| Crystal | Case | Method | Remark | Bader charge of F (with the core hole, counting its charge) [e] | Adsorbate's gain of Bader electrons with the core hole (which overstates the charge transfer) |
|---|---|---|---|---|---|
| (-111) face of monoclinic-phase HfO2 hydroxylated to 2.3 terminal and 2.3 bridging OH nm⁻² with 2.3 coadsorbed H2O nm⁻² | F atom (no bond to the surface; accepting an H bond from O) of reacted NF3 (split into FNO (with O from the slab, with no bond to the surface) and 2 × F (on Hf)), coverage 0.76 per nm² | r2SCAN on r2SCAN+rVV10 geometries | other products may be lower; less sure, as electrons probably drifted into a level that the hole pulls down; a charge-transfer final state, so the main line may lie higher | 0.05 | 0.42 |